First-principles data

Within r²SCAN, cubic Os₂SiTi (space group Fm3̄m) is found to have a magnetic moment of 0.00 μB/atom.
The (110) surface of Tl3In2AlSe6 (space group I4/mcm) was studied in r²SCAN+rVV10 (remark: may be polar), where its E_surf equals 0.63 J/m².
trigonal Ga₂GeNi₃Si₃ (space group P3m1) was studied in r²SCAN, where its heat of formation equals -0.30 eV atom⁻¹.
The (111) facet of orthorhombic AlB₄Fe₅ (space group Pmmm) was studied in r²SCAN, where its E_surf equals 2.35 J/m².
The (100) surface of TlNdP2S7 (space group P21/c) was studied in r²SCAN+rVV10 (remark: 4f levels left out), where its valence band maximum below the vacuum level equals 6.10 eV.
The (202̄1) facet of hexagonal Co₁₇Ir₃Th₄ (space group P6̄2m) was studied in r²SCAN, where its E_surf equals 2.09 J/m².
hexagonal Pd₂SbTe₂ (space group P6₃/mmc) was studied in r²SCAN, where its D_calc equals 8.36 g/cm^3, its decomposition energy (negative if stable) equals -7 meV/atom, its cohesive energy (E_coh) equals 3.44 eV atom⁻¹ and its density of states at the Fermi level equals 0.43 per eV per atom.
Within vdW-DF-cx, PbBi2O4 (space group C2) is found to have a D_calc of 9.39 g/cm^3 and a decomposition energy (negative if stable) of 63 meV/atom.
Cs2HgSnS4 (space group P2/c) was studied in r²SCAN+rVV10, where its V/N equals 33.1 Å³ per atom.
Within r²SCAN+rVV10, rhombohedral PbS₄Ta₂ (space group R32) is found to have a magnetic moment of 0.00 μB/atom.
full-Heusler HfMnRh₂ was studied in r²SCAN, where its magnetic moment equals 1.21 μB/atom.
hexagonal AcNi₅ (space group P6/mmm) was studied in r²SCAN, where its spin polarization of the current (negative for minority spin) equals 9 %, its smallest unscreened plasma frequency for any polarisation direction equals 3.71 eV, its largest principal plasma frequency equals 4.32 eV, its ρλ equals 12.5 10⁻¹⁶ Ω m², its resistivity–mean free path product along the most favorable axis equals 10.0 10⁻¹⁶ Ω m² and its ρλ along the worst axis equals 14.3 10⁻¹⁶ Ω m².